Compound & Space group & Method & Remark & Result \\
\hline
LiSr$_2$CN$_2$Br$_3$ & Fd$\bar{3}$m & r²SCAN & - & ω$_{max}$ 2144 cm^-1; average phonon frequency 298 cm^-1; Debye temperature from the mean phonon frequency 573 K; largest phonon DOS gap 748 cm^-1; vibrational zero-point energy 55.5 meV atom⁻¹; specific isochoric heat capacity c$_v$ at T = 298 K 0.411 J/(g K) \\
TaCu$_3$TeSe$_2$S & Cm & r²SCAN & - & ω$_{max}$ 410 cm^-1; frequency of the uppermost LO branch as q → 0 410 cm^-1; average phonon frequency 159 cm^-1; Debye temperature from the mean phonon frequency 305 K; largest phonon DOS gap 116 cm^-1; vibrational zero-point energy 29.6 meV atom⁻¹ \\
V$_2$Tm$_2$O$_7$ pyrochlore & - & r2SCAN+U & - & ω$_{max}$ 788 cm^-1; average phonon frequency 337 cm^-1; Debye temperature from the mean phonon frequency 646 K; largest phonon DOS gap 62 cm^-1; vibrational zero-point energy 62.6 meV atom⁻¹; specific isochoric heat capacity c$_v$ at T = 298 K 0.389 J/(g K) \\
AgBa$_2$SbO$_6$ & I4/m & r²SCAN & - & ω$_{max}$ 696 cm^-1; average phonon frequency 281 cm^-1; Debye temperature from the mean phonon frequency 538 K; largest phonon DOS gap 146 cm^-1; vibrational zero-point energy 52.2 meV atom⁻¹; specific isochoric heat capacity c$_v$ at T = 298 K 0.346 J/(g K) \\
Fe$_2$CaP$_2$ & I4/mmm & r²SCAN & may be too low, without LO-TO splitting & ω$_{max}$ 381 cm^-1 \\
Na$_2$BO$_4$H$_4$Cl & P4/nmm & r²SCAN & - & ω$_{max}$ 3707 cm^-1; frequency of the uppermost LO branch as q → 0 3707 cm^-1; average phonon frequency 844 cm^-1; Debye temperature from the mean phonon frequency 1618 K; largest phonon DOS gap 2303 cm^-1; vibrational zero-point energy 156.9 meV atom⁻¹ \\
lithium vanadium diphosphate (LiVP$_2$O$_7$) & P2$_1$ & r2SCAN+U & - & ω$_{max}$ 1245 cm^-1; frequency of the uppermost LO branch as q → 0 1245 cm^-1; average phonon frequency 514 cm^-1; Debye temperature from the mean phonon frequency 987 K; largest phonon DOS gap 139 cm^-1; vibrational zero-point energy 95.7 meV atom⁻¹ \\
Al$_2$MgSe$_4$ & R$\bar{3}$m & r2SCAN+rVV10 & - & ω$_{max}$ 481 cm^-1; average phonon frequency 203 cm^-1; Debye temperature from the mean phonon frequency 390 K; largest phonon DOS gap 47 cm^-1; vibrational zero-point energy 37.8 meV atom⁻¹; specific isochoric heat capacity c$_v$ at T = 298 K 0.402 J/(g K) \\
SrAs & P$\bar{6}$2m & r2SCAN+rVV10 & - & ω$_{max}$ 244 cm^-1; average phonon frequency 126 cm^-1; Debye temperature from the mean phonon frequency 243 K; largest phonon DOS gap 21 cm^-1; vibrational zero-point energy 23.5 meV atom⁻¹; specific isochoric heat capacity c$_v$ at T = 298 K 0.297 J/(g K) \\
BaMn$_3$P$_3$O$_{12}$ & Imma & r2SCAN+U & - & ω$_{max}$ 1158 cm^-1; frequency of the uppermost LO branch as q → 0 1158 cm^-1; average phonon frequency 450 cm^-1; Debye temperature from the mean phonon frequency 863 K; largest phonon DOS gap 180 cm^-1; vibrational zero-point energy 83.7 meV atom⁻¹ \\
spinel zinc aluminum selenide & - & r²SCAN & - & ω$_{max}$ 387 cm^-1; frequency of the uppermost LO branch as q → 0 386 cm^-1; average phonon frequency 187 cm^-1; Debye temperature from the mean phonon frequency 358 K; largest phonon DOS gap 16 cm^-1; vibrational zero-point energy 34.7 meV atom⁻¹ \\
ZrMgTeO$_6$ & P$\bar{3}$1c & r²SCAN & - & ω$_{max}$ 739 cm^-1; frequency of the uppermost LO branch as q → 0 739 cm^-1; average phonon frequency 386 cm^-1; Debye temperature from the mean phonon frequency 741 K; largest phonon DOS gap 26 cm^-1; vibrational zero-point energy 71.8 meV atom⁻¹ \\
potassium metazirconate (K$_2$ZrO$_3$) & Pnma & r²SCAN & - & ω$_{max}$ 759 cm^-1; frequency of the uppermost LO branch as q → 0 759 cm^-1; average phonon frequency 271 cm^-1; Debye temperature from the mean phonon frequency 519 K; largest phonon DOS gap 49 cm^-1; vibrational zero-point energy 50.3 meV atom⁻¹ \\
monoclinic bismuth manganese trioxide & C2/c & r2SCAN+U & - & ω$_{max}$ 607 cm^-1; frequency of the uppermost LO branch as q → 0 607 cm^-1; average phonon frequency 299 cm^-1; Debye temperature from the mean phonon frequency 573 K; largest phonon DOS gap 0 cm^-1; vibrational zero-point energy 55.6 meV atom⁻¹ \\
LiGdSe2 & R-3m & r²SCAN & - & ω$_{max}$ 308 cm^-1; average phonon frequency 135 cm^-1; Debye temperature from the mean phonon frequency 259 K; largest phonon DOS gap 0 cm^-1; vibrational zero-point energy 25.1 meV atom⁻¹; specific isochoric heat capacity c$_v$ at T = 298 K 0.298 J/(g K) \\
Bi$_5$Co$_5$Nb$_4$ & I$\bar{4}$ & r²SCAN & - & ω$_{max}$ 301 cm^-1; frequency of the uppermost LO branch as q → 0 301 cm^-1; average phonon frequency 172 cm^-1; Debye temperature from the mean phonon frequency 331 K; largest phonon DOS gap 19 cm^-1; vibrational zero-point energy 32.1 meV atom⁻¹ \\